Computed values

Crystal, Space group, Case, Method, Result
rhombohedral RbLuO2, No. 166, -, optB88-vdW, calculated smallest valence-to-conduction band gap at the same k-point 3.483 eV
orthorhombic ordered W0.6Mo0.4, No. 69, uniaxially strained by +1.5% along [001], GGA-PBEsol, mean atomic volume 16 Å^3/atom